Calculations on orthorhombic intermetallic Cs2PtHg (No. 63) with DFT (r2SCAN) yield a volume of 36.7 A^3/atom.
With DFT (r2SCAN), we obtain for Ba3Sb2P4 (P21/m) a volume of 33.9 A^3/atom.
Calculations on a (1 1 0)-oriented orthorhombic B4MgO7 surface (No. 63) with r2SCAN+rVV10 yield a surface energy of 0.85 J/m².
Calculations on tetragonal intermetallic Mn9Cu3Ga4 (No. 123) with DFT (r2SCAN) yield a ρ of 7.14 g/cm^3, a formation energy with respect to competing phases of 41 meV/atom, a crystal binding energy relative to isolated atoms of 3.40 eV per atom and an electronic density of states at the Fermi level N(E_F) of 0.30 per eV per atom.